When CaAlSiN3 in Pc is calculated with r2SCAN, the average volume per atom is 11.7 A^3/atom.

When tetragonal Na3Hg2 in P4_2/mnm is calculated with r2SCAN, the crystallographic density Dx is 5.68 g/cm^3, the ΔE vs. competing phases is -9 meV atom⁻¹, the E_coh is 1.06 eV per atom and the electronic DOS g(EF) is 0.35 per eV per atom. As measured, it has a density of 5.66 g/cm³ (Na3Hg2 type, X-ray density from lattice parameters).

When Th2Ru2Sn in Cmmm (no spin) is calculated with r2SCAN, the average volume per atom is 23.4 A^3/atom.

We ran r2SCAN on rhombohedral TlYbI3 in R-3 and found that its formation energy is -1.33 eV per atom.

We ran r2SCAN on tetragonal LuTaO4 in I4_1/amd and found that its compression modulus is 149 GPa.

When orthorhombic Na3Ni2S2O8F3 in Fmm2 is calculated with the learned potential PET-OMATPES, at its own relaxed structure and not DFT's, the MLIP-relaxed volume is 11.95 A^3/atom, the formation energy from a machine learning potential at its own optimized geometries is -1.943 eV per atom and the formation energy with respect to competing phases, with relaxations and energies from the same ML interatomic potential is 2 meV atom⁻¹.

When rhombohedral Zr6Fe14Co8Zn in R3m is calculated with r2SCAN, the maximum local moment m_max is 2.89 Bohr magnetons, the net magnetization is 1.30 T, the abs(P(EF)) is 29 % and the magnetic energy difference ΔE = E_other − EFM (lowest-energy other order) is 54 meV per magnetic atom.

We ran r²SCANh on SrSnO3 in Imma and found that its calculated band-gap energy is 3.49 eV. Measurements on SrSnO3 (orthorhombic perovskite, Pnma) find a band gap of 4.27 eV (indirect).

We ran HSE06 on BNI in Aem2 and found that its calculated minimum direct band gap is 1.50 eV and its calculated band gap with SOC is 1.37 eV.

We ran r2SCAN on LiRhS2 in R-3m and found that its compression modulus is 74 GPa.

When orthorhombic Na2AgSb in Cmcm is calculated with PBE, the crystallographic density Dx is 4.26 g/cm^3, the ΔE vs. competing phases is -66 meV atom⁻¹ and the E_coh is 2.22 eV per atom.

We ran r2SCAN on triclinic OsSi4As3P in P1 and found that its formation energy is -0.23 eV per atom.